Calculated properties

Task: estimate the PBEsol result for the band of the C-H stretch of CH bonded to three C (mixed with the motion of the slab's own bonds; 16 modes per cell) on diamond(111) with one C–H bond at each surface C atom (0.9 nm² supercell).
Answer: average bond length for the stretching mode 1.116 Å

Q: What does r2SCAN+rVV10 give for the band of the antisymmetric Ge-H stretch of GeH3 bonded to Ge (2 modes per cell) at the reacting site after the step GeH4(g) → GeH3* + H* (at the two atoms of one dimer (bare Si and bare Ge)) on otherwise hydrogen-saturated 2×1 silicon (001) surface (2.4 nm² supercell) (remark: the product may have lower forms)?
A: The average bond length for the stretching mode is 1.529 Å and the k∥ (Cartesian, interatomic, along the bond) is 15.8 eV/Å².

Q: What does PBEsol give for the band of the antisymmetric Hf-O stretch of O bonded to three Hf (mixed with the skeletal bend at Hf bonded to seven O; one mode per cell) at the reacting site after the step O-H* + HfI4 → O-HfI3* + HI on hydroxylated monoclinic HfO2(-111), with 2.3 terminal OH and 2.3 bridging OH per nm² (1.3 nm² cell) (remark: the product may have lower forms)?
A: The average bond length for the stretching mode is 1.991 Å.

Q: What does PBEsol give for the band of the Si-N stretch of NH2 bonded to Si (mixed with the motion of the slab's own bonds; 3 modes per cell) at the reacting site before the step N-H* + MoCl5 → N-MoCl4* + HCl on β-Si3N4(0001) surface terminated with 6.0 NH2 and 6.0 NH per nm² (1.5 nm² supercell)?
A: The average bond length for the stretching mode is 1.732 Å.

Q: What does rev-vdW-DF2 give for the band of the C-H stretch of CH bonded to two C (5 modes per cell) at the reacting site after the step O-H* + SiPh(OMe)3 → O-SiPh(OMe)2* + MeOH on α-cristobalite SiO2(101) with 4.9 single silanols per nm² (1.6 nm² cell) (remark: the product may have lower forms)?
A: The average bond length for the stretching mode is 1.094 Å.

Task: estimate the rev-vdW-DF2 result for the band of the antisymmetric Ru-O stretch of O bonded to three Ru (2 modes per cell) at the reacting site after the step MoO2Cl2 → MoOCl2* + O* on clean Ru(0001) (1.0 nm² supercell) (remark: the product may have lower forms).
Answer: average bond length for the stretching mode 1.995 Å

Q: What does rev-vdW-DF2 give for the band of the symmetric C-H stretch of CH3 bonded to Si (3 modes per cell) at the reacting site after the step N-H* + SiMe3(NMe2) → N-SiMe3* + HNMe2 on NH2/H-terminated AlN(10-10) (one NH2 on each surface Al, one H on each surface N) (0.9 nm² supercell) (remark: the product may have lower forms)?
A: The average bond length for the stretching mode is 1.103 Å.

Task: estimate the PBEsol result for the band of the Al-N stretch of N bonded to Al and two C (mixed with the motion of the slab's own bonds; one mode per cell) at the reacting site after the step SiMe3(NMe2) → SiMe3* + NMe2* on clean (0001) face of α-phase Al2O3 (1.4 nm² supercell) (remark: the product may have lower forms).
Answer: average bond length for the stretching mode 1.821 Å